Computed values

[rev-vdW-DF2//r2SCAN+rVV10] a-SiO2 (4.1 OH/nm²), Hf(NO3)4 adsorbed on a full inhibitor layer of acetic acid (bound by AcOH + OH* → C2H3O2* + H2O; 3.4 per nm²), A = 1.45 nm² per cell (remark: not checked against measurements; one patch of a glass that a learned potential made; the slab has a lower form): adsorption energy for molecular (undissociated) adsorption, negative if favourable = -1.26 eV
[rev-vdW-DF2//r2SCAN+rVV10] clean (110) facet of W, Mo(CO)6 adsorbed on a full inhibitor layer of methanesulfonic acid (bound by MeSO3H → CH3SO3* + ½ H2; 6.1 per nm²), A = 1.48 nm² per cell (remark: not checked against measurements): adsorption energy for molecular (undissociated) adsorption, negative if favourable = -0.29 eV
[r2SCAN+rVV10] bare Ru(0001), tricarbonyl(trimethylenemethane)ruthenium adsorbed on a full inhibitor layer of pentanenitrile (bound by BuCN → C5H8N* + ½ H2; 2.5 per nm²), less one molecule per cell,, 1.57 nm² cell (remark: not checked against measurements): adsorption energy for molecular (undissociated) adsorption, negative if favourable = -3.35 eV
[optB88-vdW//r2SCAN+rVV10] a-Si3N4 with 4.3 NH2/nm² and 4.3 NH/nm², tetrakis(dimethylamido)titanium adsorbed on a full inhibitor layer of acetylacetone (enol) (bound by Hacac + NH2* → C5H7O2* + NH3; 3.4 per nm²), A = 1.16 nm² per cell (remark: not checked against measurements; one patch of a glass that a learned potential made; the slab has a lower form): adsorption energy for molecular (undissociated) adsorption, negative if favourable = -0.98 eV